[r²SCAN on HSE06 geometries] rock-salt magnesium oxide, vacancy–hydrogen complex (V_{Mg}–H_{i}), charge +1, spin 1, about Cs symmetry, nucleus: O with 5 Mg at 2.12 to 2.23 Å, 2.96 Å from the atom with the most spin (remark: HSE06, which gave the structure, may spread the hole too far; in a test radical the isotropic part was over 25% off the all-electron value): ¹⁷O isotropic hyperfine coupling constant = -33.1 MHz, anisotropic ¹⁷O hyperfine coupling constant b (A∥ = a + 2b) = -39.3 MHz
[r2SCAN meta-GGA] interstitial hydrogen in amorphous indium gallium oxide (In:Ga = 2:1), defect charge -1, H bridging two In at 1.83 and 1.98 Å, H to nearest O 2.42 Å (remark: a learned potential made the glass; this method's wavenumbers just missed their lab check): highest harmonic wavenumber of H = 1472 cm^-1, Bader charge of H = -0.42 e
[transition-state theory on HSE06-D3(BJ)//r²SCAN+rVV10] bare Si(001)-2×1 surface with one Ga atom buried just below the reaction site, reaction SiH3CH3(g) → SiH2CH3* + H* (dissociative adsorption) at the two atoms of one dimer (bare Si and bare Si), cell cross-section 2.36 nm² parallel to the surface (remark: r2SCAN+rVV10 missed its lab check on barriers): log10(rate/s⁻¹) per free site from the gas at 1 Torr, 400 °C = 3.7, log10(rate/s⁻¹) per free site from the gas at 1 Torr, 600 °C = 3.3, log10(rate/s⁻¹) per free site from the gas at 1 Torr, 800 °C = 3.1, log10(rate/s⁻¹) per free site from the gas at 1 Torr, 1000 °C = 3.0, log10 k (s⁻¹) for barrier crossing from the adsorbed state, 400 °C = 9.3, log10 k (s⁻¹) for barrier crossing from the adsorbed state, 600 °C = 10.0
[optB88-vdW//rev-vdW-DF2] CH3C(CH3)CHC(CH3)CH3 on the (10-15) surface of ruthenium (remark: the same calculation in rev-vdW-DF2 missed its lab check): energy of formation from CH4(g) and H2(g) = 3.14 eV
[scalar-relativistic MP2] two-atom system of uncharged K and Ge in free space, lowest potential curve found, separated-atom asymptote set to zero (remark: not checked against measurements): pair potential V(r) at r = 0.5 Å = 1158.2 eV, pair potential V(r) at r = 0.6 Å = 626.9 eV, pair potential V(r) at r = 0.7 Å = 371.2 eV, pair potential V(r) at r = 0.8 Å = 236.7 eV, pair potential V(r) at r = 0.9 Å = 157.1 eV, pair potential V(r) at r = 1 Å = 105.5 eV
[r²SCAN+rVV10] wurtzite ZnO alloyed with Sr at 8.33% of the cation sites, cell and ions relaxed to zero stress, single Zn44Sr4O48 SQS cell: mean Z*⊥(Zn), perpendicular to c = 2.07 e, average cc component of the Born effective charge tensor of Zn = 2.12 e, mean Z*⊥(Sr), perpendicular to c = 2.40 e, average cc component of the Born effective charge tensor of Sr = 2.46 e, mean Z*⊥(O), perpendicular to c = -2.10 e, average cc component of the Born effective charge tensor of O = -2.15 e
[ωB97X-D3(BJ)] gaseous TaCl4(OH)⁺, doublet, cation of: tetrachloro(hydroxo)tantalum: min. Ta-Cl distance (centre to ligand) = 2.219 Å, maximum Ta–Cl distance (central atom to ligand) = 2.453 Å, Ta-O internuclear distance = 1.814 Å, smallest angle between two Ta–Cl bonds at the same Ta atom = 63 degrees, max. bond angle Cl-Ta-Cl = 123 degrees, smallest ∠(Cl–Ta–O) = 90 degrees
[HSE06 hybrid DFT] monoclinic IGZO (P2/m), oxygen interstitial (O_{i}), ordered cation arrangement, net magnetization 0 μB (q = +2), 1 μB (q = +1): (2+/1+) level relative to the valence band maximum = 0.45 eV, (2+/1+) level's depth below the conduction band minimum = 2.57 eV
[rev-vdW-DF2] the transition state for diffusion of B into the Ru/Si-terminated CsCl-type RuSi(110) surface, 1.4 B atoms/nm², between its most stable site on the surface and that up to 2.15 Å deep: lower frequency of the two B modes orthogonal to the reaction coordinate in a rigid host = 390 cm^-1, larger of the two boron normal-mode frequencies transverse to the reaction path with the host immobilized = 695 cm^-1
[r²SCAN on r²SCAN+rVV10 geometries] Pca2_1 Hf0.5Zr0.5O2 (001) slab in vacuum (12 cation layers), polar c axis, alternating Hf/Zr planes, (1×2) surface cell, 1 O²⁻ added to the positive face and as many removed from the negative face per 53 Å² (remark: not checked against measurements; rough, as the bare film leaves this phase): formation energy per surface charge pair, referenced to the bare film (negative values are favorable) = 1.514 eV
[r²SCAN+rVV10] amorphous Al2O3 with 7.2 OH per 100 Å² of surface, reaction triazole* → triazole at a full inhibitor layer of 1,2,4-triazole (bound by triazole + OH* → C2H2N3* + H2O; 2.7 per nm²), cell footprint 1.11 nm² (remark: one patch of a glass that a learned potential made; the saddle may be that of another motion; the slab has a lower form): Bader charge of the reacting Al atom at the transition state = 2.58 e, Bader charge of the reacting N atom at the transition state = -0.77 e
[r2SCAN meta-GGA] amorphous InGaZnO_x (In/Ga/Zn molar ratio 5/1/3), O atom (bonded to 3 In and 1 Zn; 3.74 Å from the defect) at interstitial H (charge +1; as a hydroxyl; nearest metals In at 2.5 Å, In at 2.7 Å, Zn at 2.8 Å, In at 2.9 Å and In at 3.0 Å) (remark: such values missed their lab check; a learned potential made the glass): ¹⁷O C_Q = -1.86 MHz, EFG asymmetry parameter η = 0.42
[ωB97M-V//ωB97X-D3(BJ)] W(CO)3(NH3)⁻ + CO channel of dissociative attachment to W(CO)4(NH3) in the gas phase (remark: not checked against measurements): thermochemical reaction threshold ΔE(0 K) = 0.86 eV
[PBE0-D3(BJ)//ωB97X-D3(BJ)] the gas-phase dissociative ionization e⁻ + ZnEt2(NMe3) → ZnEt(NMe3)⁺ + C2H5 + 2 e⁻ (remark: not checked against measurements): thermochemical reaction threshold ΔE(0 K) = 7.40 eV
[HSE06 hybrid DFT] V_O+H complex in a-InGaO with In:Ga = 1:1, site-averaged, N = 8, first shell 1 In + 2 Ga, EC − EF = 0, w.r.t. ½O2 and ½H2 (remark: a learned potential made the glass; not checked against measurements): defect formation energy, q = +1 = 3.23 eV
[B2GP-PLYP-D3(BJ)//ωB97X-D3(BJ)] dissociative electron capture by gaseous GaH2Br to give GaHBr⁻ and atomic hydrogen (remark: not checked against measurements): thermochemical reaction threshold ΔE(0 K) = 1.23 eV